Computed values

an isolated pair of neutral He and Te atoms, lowest electronic state found, relative to the separate atoms / scalar-relativistic LDA (remark: not checked against measurements) / interaction energy at a separation of 2.4 Å: 0.178 eV / interaction energy at a separation of 2.6 Å: 0.064 eV / interaction energy at a separation of 2.8 Å: 0.012 eV / interaction energy at a separation of 3 Å: -0.010 eV
dissociation of IrI(CO)3 into Ir(CO)3 and I in the gas phase / B2GP-PLYP-D3(BJ)//ωB97X-D3(BJ) (remark: not checked against measurements) / 0 K bond dissociation energy: 3.09 eV
clean (110) surface of tungsten, Cl atom (bonded to 3 W of the surface) of the adsorbed product of the step MoO2Cl2 → MoO2Cl* + Cl*, θ = 0.88 nm⁻² / RPBE ΔSCF on r2SCAN+rVV10 geometries (remark: its lab check passed, but had no case like this; the product may have lower forms) / BE(Cl 2p3/2) relative to the Fermi edge with single-line experimental calibration: 199.59 eV
capacitor at V = 0 (film: wurtzite Al0.67Sc0.33N (0001), both electrodes: TiN (111) with Ti termination), 8 cation planes thick, ordered alloy with zigzag chains of the rarer cation, rock-salt TiN strained to fit the film, single domain, with 1/3 N added for each outermost cation at its top interface, polarized away from the top interface / PBEsol with a finer k-mesh on r2SCAN+rVV10 geometries (remark: the same calculation in HSE06 missed its lab check; the electrode is strained by up to 5.6%; an interface reacted; carriers spilled into the film in r2SCAN+rVV10, so barriers and fields reflect a pinned band edge, not the interface) / electron barrier height for polarization directed away from the interface: -0.43 eV / n-type Schottky barrier with polarisation pointing towards the interface: 1.57 eV / p-type SBH (polarization away from the interface): 3.40 eV / hole Schottky barrier height with polarization pointing toward the interface: 1.40 eV
SnS-type GeSe monolayer, +2% biaxial strain, nonpolar reference structure in the polar cell / r2SCAN+rVV10 (remark: not checked against measurements) / total energy with respect to the polar structure: 651.11 meV per 4-atom cell
anatase titania, boron at an interstitial site, in the lowest-lying minimum on its diffusion path / HSE (remark: not checked against measurements) / relaxation volume in charge state +3 with the Fermi level at the valence band maximum: 8.9 Å³ / defect relaxation volume in charge state +3 at EF = E_CBM: 8.3 Å³
neopentane adsorbed on hydroxylated α-Al2O3(0001), with 15.3 bridging OH per nm², coverage 0.73 per nm², intact / r2SCAN+rVV10 / energy cost of deforming the surface to its adsorbed geometry: 0.01 eV / adsorbate strain energy (distortion/interaction analysis): 0.01 eV / interaction energy of adsorbate and substrate frozen in their adsorbed geometries: -0.40 eV / nonlocal dispersion contribution to the adsorption energy: -0.26 eV
an O vacancy near the interface of amorphous HfO2 on amorphous InGa3Zn2O8, 1.0 Å into the amorphous HfO2 from interface 1, total charge 0, reaction: the O vacancy + H2 → 2 H on its cations / r2SCAN+rVV10 + transition-state theory with a kT/h prefactor (remark: one path at one site in one model; the H2 is bound to the site; not checked against measurements) / base-10 logarithm of the reverse rate constant (s⁻¹) including zero-point energy at 125 °C: -6.4 / base-10 logarithm of the reverse rate constant (s⁻¹) including zero-point energy at 400 °C: 1.7
Cl on O's site in amorphous In-Zn oxide (In:Zn = 2:1), at an O site originally bonded to In at 2.13 Å, In at 2.17 Å, In at 2.18 Å, In at 2.24 Å, Fermi level at the conduction band minimum, against ½Cl2 and ½O2 / HSE06 (relaxed in HSE06) (remark: a learned potential made the glass; not checked against measurements; one site in one model; the glass itself moved as HSE06 relaxed it) / E_f (q = +1): 1.46 eV
In-Ga-Zn oxide (amorphous, 5:1:6 metal atomic ratio), O atom (bonded to 2 In and 1 Zn; to 2 In and 2 Zn without the defect; 1.79 Å from the defect) at an O vacancy (charge +2; the missing O was bonded to 2 In and 2 Zn; nearest metals In at 2.5 Å, Zn at 2.6 Å, Zn at 2.6 Å, Zn at 2.6 Å and In at 2.7 Å) / HSE06 on r2SCAN geometries (remark: such values missed their lab check; a learned potential made the glass) / oxygen-17 quadrupolar coupling C_Q: 3.82 MHz
AuSn (P63/mmc, hexagonal), slip on (11-20) with slip vector [0001], slip between atomic layers separated by 2.18 Å / r²SCAN (remark: not checked against measurements) / γ_usf with in-plane atomic positions held fixed and relaxation along the plane normal: 527 mJ/m² / position of the unstable stacking fault as a fraction of the slip vector (normal relaxation only): 0.46 / ideal shear strength (atoms relaxed only normal to the slip plane): 3.48 GPa
a rearranged form of bare β-Ga2O3(010), after adsorbing 20.4 H per nm², 1.37 nm² cell / HSE06//r2SCAN+rVV10 (remark: a rebuilt layer, which a real surface needn't reach) / valence band maximum of the slab's upper half relative to vacuum: -7.42 eV / LUMO level of the upper half of the slab relative to vacuum: -2.06 eV
sinoite (disilicon dinitride oxide), manganese substitutional on silicon, lowest formation energy configuration for each q / HSE (remark: not checked against measurements) / relaxation volume in charge state -1 with the Fermi level at the valence band maximum: 10.1 Å³ / defect relaxation volume in charge state -1 at EF = E_CBM: 0.8 Å³
amorphous In-Ga-Zn oxide (In:Ga:Zn = 1:3:2), Ga atom (bonded to 5 O; 3.48 Å from the defect) at an O vacancy holding two H (charge 0; as two H on metals; the missing O was bonded to 1 Ga and 3 Zn; nearest metals Ga at 1.8 Å, Zn at 2.0 Å, Zn at 2.2 Å, Zn at 2.2 Å and Ga at 3.0 Å) / LAK on r2SCAN geometries (remark: such values missed their lab check; a learned potential made the glass) / ⁷¹Ga NMR quadrupolar coupling parameter C_Q: -20.6 MHz
In-Ga-Zn oxide (amorphous, 3:1:2 metal atomic ratio), O atom (bonded to 1 In, 1 Ga and 1 Zn; 3.90 Å from the defect) at interstitial H (charge +1; as a hydroxyl; nearest metals Zn at 2.3 Å, Zn at 2.3 Å, Zn at 2.5 Å, In at 2.6 Å and In at 2.7 Å) / HSE06 on r2SCAN geometries (remark: such values missed their lab check; a learned potential made the glass) / oxygen-17 quadrupolar coupling C_Q: -4.29 MHz
Br substituting for one Si atom at a depth of 3.2 Å in Si-terminated Mo3Si(110) / rev-vdW-DF2 / height of Br relative to the top atomic plane of the clean surface: -3.24 Å / off-site relaxation distance of bromine: 0.02 Å / nearest Br–Mo separation: 2.65 Å / Bader charge on Br: -0.64 e / maximal displacement magnitude among host atoms: 0.22 Å